r2SCAN+rVV10 run on Na2ThF6 (P321) finished: K_0 = 62 GPa
r2SCAN+rVV10 run on SrBe2N2 (No. 164) finished: K_0 = 145 GPa
r2SCAN+rVV10 run on CsZnBi (P63/mmc) finished: K_0 = 24 GPa
r2SCAN+rVV10 run on orthorhombic distrontium silicide finished: K_0 = 32 GPa